La3AgGeS7 in P63, #173 was studied in DFT-r2SCAN, where its mean phonon frequency (Ag) equals 106 cm-1, its mean phonon frequency (La) equals 105 cm-1, its mean phonon frequency (Ge) equals 212 cm-1 and its mean phonon frequency (S) equals 231 cm-1.
Within DFT-r2SCAN, LaTiAsO2 in Cmcm, #63 is found to have a mean phonon frequency of 255 cm-1, a Debye temperature of the mean phonon frequency of 490 K, a widest phonon gap of 17 cm-1, a zero point energy of 47.5 meV/atom and an isochoric specific heat at 298 K of 0.367 J/(g K).
K2PO3F in Pnma, #62 was studied in DFT-r2SCAN, where its mean phonon frequency (K) equals 126 cm-1, its mean phonon frequency (P) equals 627 cm-1, its mean phonon frequency (O) equals 462 cm-1 and its mean phonon frequency (F) equals 309 cm-1.
Cs2Ni3S4 in P63/mmc, #194 was studied in r2SCAN+rVV10, where its mean phonon frequency (Cs) equals 64 cm-1, its mean phonon frequency (Ni) equals 209 cm-1 and its mean phonon frequency (S) equals 267 cm-1.
CaAgBi in P63mc, #186 was studied in r2SCAN+rVV10, where its mean phonon frequency (Ca) equals 151 cm-1, its mean phonon frequency (Ag) equals 85 cm-1 and its mean phonon frequency (Bi) equals 82 cm-1.
B1 NdTe was studied in r2SCAN+rVV10, where its mean phonon frequency (Nd) equals 84 cm-1 and its mean phonon frequency (Te) equals 114 cm-1.
D022 Pd3In was studied in DFT-r2SCAN, where its mean phonon frequency (Pd) equals 130 cm-1 and its mean phonon frequency (In) equals 126 cm-1.
Within r2SCAN+rVV10, Zn3In2F8 in C2/m is found to have a mean phonon frequency (Zn) of 188 cm-1, a mean phonon frequency (In) of 75 cm-1 and a mean phonon frequency (F) of 266 cm-1.
MgB9N in R-3m, #166 was studied in DFT-r2SCAN, where its mean phonon frequency (Mg) equals 208 cm-1, its mean phonon frequency (B) equals 742 cm-1 and its mean phonon frequency (N) equals 727 cm-1.
SrGaAlTe4 in P4/nbm, #125 was studied in r2SCAN+rVV10, where its mean phonon frequency (Sr) equals 88 cm-1, its mean phonon frequency (Ga) equals 163 cm-1, its mean phonon frequency (Al) equals 276 cm-1 and its mean phonon frequency (Te) equals 99 cm-1.
GaAlO3 in Pna21, #33 was studied in DFT-r2SCAN, where its mean phonon frequency (Ga) equals 254 cm-1, its mean phonon frequency (Al) equals 408 cm-1 and its mean phonon frequency (O) equals 510 cm-1.
Within r2SCAN+rVV10, Mg3Si4O10(OH)2 in P-1 is found to have a mean phonon frequency (Mg) of 353 cm-1, a mean phonon frequency (H) of 1639 cm-1, a mean phonon frequency (Si) of 600 cm-1 and a mean phonon frequency (O) of 523 cm-1.
Within r2SCAN+rVV10, ordered Hg0.75Zn0.25S in P-43m, #215 is found to have a mean phonon frequency (Hg) of 56 cm-1, a mean phonon frequency (Zn) of 143 cm-1 and a mean phonon frequency (S) of 250 cm-1.
RhS2O6F2 in P-1 was studied in r2SCAN+rVV10, where its mean phonon frequency (Rh) equals 186 cm-1, its mean phonon frequency (S) equals 678 cm-1, its mean phonon frequency (O) equals 521 cm-1 and its mean phonon frequency (F) equals 356 cm-1.